Simulation summary

| crystal | space group | theory | result |
|---|---|---|---|
| PtCuSi | Pnma | r2SCAN meta-GGA | ρ_calc 11.04 g/cm³; energy above the convex hull of competing phases 69 meV atom⁻¹; N(EF) 0.28 per eV per atom |
| W3IrPt2 | #187 | r2SCAN meta-GGA | ρ_calc 20.61 g/cm³; atomization energy per atom 7.17 eV per atom; N(EF) 0.60 per eV per atom |